First-principles data

Q: What does SevenNet-0 (machine-learned potential) give for Mo5RuAl2 [P-4m2] (+0.8% biaxial strain in the (110) plane)?
A: The atomic volume is 15.4 Å3/atom.

Q: What does PBEsol give for monoclinic Bi2 Ge1 S2 Te2 [Cm, monoclinic] (at p = 4 GPa) (remark: doubtful: the gap is so narrow that the bands may be crossed or inverted)?
A: The computed minimum vertical band gap is 0.242 eV.

Q: What does PBE give for tetragonal Al1 Co1 Nb1 Ru1 [P4mm, tetragonal]?
A: The wavenumber of the lowest-lying optical phonon at the Brillouin zone centre (negative if imaginary) is 159.5 cm⁻¹.

Q: What does r²SCAN give for trigonal Al1 O3 Ti1 [P3m1, trigonal] (at p = 4.5 GPa)?
A: The electronic density of states near the Fermi level (within about 0.2 eV) is 0.198 states/eV per atom, the spin polarization near the Fermi level is 99.99 % and the largest single-site spin moment (m_max) is 0.843 μB.

Task: estimate the SCAN result for tetragonal K1 Li2 Na1 Se2 [P4mm, tetragonal] (remark: doubtful).
Answer: hole conductivity effective mass (directional harmonic mean) 0.797 mₑ

Task: estimate the PBEsol result for tetragonal As1 Ga3 P2 [P-4m2, tetragonal] (+2.25% [100] uniaxial strain, lateral dimensions fixed).
Answer: mean nearest-neighbour (NN) spacing 2.392 Å, minimum first-shell distance around Ga 2.374 Å and largest Ga–ligand distance in the first coordination shell 2.453 Å

Task: estimate the GLLB-SC result for an ultrathin sheet of Pt1 S6 Ti1 Zr1 (biaxially strained in plane by +3%).
Answer: hole conductivity effective mass (directional harmonic mean) 0.484 mₑ

Q: What does PBEsol give for tetragonal Ni1 Ru5 Ta2 Ti2 [P4mm, tetragonal] (under uniaxial strain of -3.6% in the [100] direction)?
A: The net magnetization is 0.06 μ_B/atom.

Task: estimate the PBE result for trigonal Al1 In2 N3 [P-3m1, trigonal].
Answer: effective mass of electrons 0.12 mₑ

In the lab, ZnS (P63mc) shows a band gap of 3.91 eV (2H, 2 K, gap at Gamma).
Q: What does HSE06@PBE give for wurtzite zinc sulfide [P6_3mc, hexagonal]?
A: The computed band-gap energy is 3.46 eV.

Q: What does LDA give for Sn4S5Se3 [Cm] (-1% biaxial strain in the (001) plane) (remark: doubtful)?
A: The hole conductivity effective mass (directional harmonic mean) is 0.590 mₑ.

Task: estimate the PBEsol result for tetragonal ordered Hf0.75Zr0.25C [P4/mmm, tetragonal] (in the Hf3TiC4 lattice) (remark: without LO-TO splitting).
Answer: maximum zone-center phonon frequency (no LO-TO splitting) 669 cm⁻¹